Calculations on W2GeC in No. 194 (using the Nb2GeC cell parameters) with r²SCAN yield an average nearest-neighbor distance ⟨dNN⟩ of 2.324 angstrom and a mean bond length between the W site and its 3 nearest neighbours of 2.177 angstrom.
With r²SCAN, we obtain for In3Ga4P6As in R3m (on the lattice of In3Al4P6As) an average nearest-neighbor distance ⟨dNN⟩ of 2.414 angstrom and a mean bond length between the Ga site and its 4 nearest neighbours of 2.421 angstrom.
With HSE06, we obtain for zinc orthosilicate-III in No. 62 (strained +1.5% in shear between [001] and [010]) an average nearest-neighbor distance ⟨dNN⟩ of 1.725 angstrom, a distance from oxygen to the closest atom in its first coordination shell of 1.627 angstrom and a distance from O to its farthest first-shell neighbor of 1.633 angstrom.
With r²SCAN, we obtain for Y6N3S2O in No. 12 (using the Sc6N3S2O cell parameters) an average nearest-neighbor distance ⟨dNN⟩ of 2.306 angstrom and a mean bond length between the Y site and its 6 nearest neighbours of 2.377 angstrom.
Calculations on RbScS2 in R-3m (on the lattice of RbYS2) with PBEsol yield an average nearest-neighbor distance ⟨dNN⟩ of 2.848 angstrom and a mean bond length between the Sc site and its 6 nearest neighbours of 2.674 angstrom.
Calculations on In2GaAs3 in No. 156 (using the In2GaP3 cell parameters) with r²SCAN yield an average nearest-neighbor distance ⟨dNN⟩ of 2.461 angstrom and a mean bond length between the As site and its 4 nearest neighbours of 2.497 angstrom.
With HSE06, we obtain for RaMgPH in P3m1 (on the lattice of RaMgAsH) an average nearest-neighbor distance ⟨dNN⟩ of 2.300 angstrom and a mean bond length between the P site and its 3 nearest neighbours of 2.665 angstrom.
Calculations on Sc3AlO in No. 47 (using the Sc3InO cell parameters) with r²SCAN yield an average nearest-neighbor distance ⟨dNN⟩ of 2.397 angstrom and a mean bond length between the Al site and its 12 nearest neighbours of 3.179 angstrom.
With r²SCAN, we obtain for LiSi2As3 in No. 44 (using the LiSi2P3 cell parameters) an average nearest-neighbor distance ⟨dNN⟩ of 2.278 angstrom and a mean bond length between the As site and its 4 nearest neighbours of 2.313 angstrom.
Calculations on HfCuGe in No. 187 (using the HfCuSn cell parameters) with r²SCAN yield an average nearest-neighbor distance ⟨dNN⟩ of 2.692 angstrom and a mean bond length between the Ge site and its 3 nearest neighbours of 2.573 angstrom.
With r²SCAN, we obtain for Mg5ZnO6 in No. 164 (+2.25% biaxial strain parallel to (0001), zero out-of-plane strain) an average nearest-neighbor distance ⟨dNN⟩ of 2.131 angstrom, a distance from zinc to the closest atom in its first coordination shell of 2.161 angstrom and a distance from Zn to its farthest first-shell neighbor of 2.161 angstrom.
With r²SCAN, we obtain for MgSc3O in No. 221 (strained +4.5% in shear between [110] and [001]) an average nearest-neighbor distance ⟨dNN⟩ of 2.415 angstrom, a distance from scandium to the closest atom in its first coordination shell of 2.240 angstrom and a distance from Sc to its farthest first-shell neighbor of 2.240 angstrom.
With r²SCAN, we obtain for Pb2Hg4STe5 in P3m1 (on the lattice of Cd2Hg4STe5) an average nearest-neighbor distance ⟨dNN⟩ of 2.785 angstrom and a mean bond length between the Pb site and its 4 nearest neighbours of 3.000 angstrom.
Calculations on CaSnS2 in P4/mmm (+3% biaxial strain in the (001) plane, other dimensions held) with r²SCAN yield an average nearest-neighbor distance ⟨dNN⟩ of 2.877 angstrom, a distance from sulfur to the closest atom in its first coordination shell of 2.877 angstrom and a distance from S to its farthest first-shell neighbor of 2.966 angstrom.
Calculations on Ti4S5Te3 in No. 156 (uniaxial strain ∥ [11-20]: +2.4%, transverse dimensions constant) with r²SCAN+D3(BJ) yield an average nearest-neighbor distance ⟨dNN⟩ of 2.529 angstrom, a distance from tellurium to the closest atom in its first coordination shell of 2.723 angstrom and a distance from Te to its farthest first-shell neighbor of 2.794 angstrom.
Calculations on η-AuSn4 in No. 68 (uniaxial strain ∥ [001]: +1.6%, transverse dimensions constant) with r²SCAN yield an average nearest-neighbor distance ⟨dNN⟩ of 2.897 angstrom, a distance from gold to the closest atom in its first coordination shell of 2.897 angstrom and a distance from Au to its farthest first-shell neighbor of 2.920 angstrom.